Calculated properties

We ran DFT (r2SCAN) on monoclinic Sc5Cu [C2/m] and found that its ρλ along the worst axis is 27.3 ×10⁻¹⁶ Ω m² and its transport spin polarization is -9 %.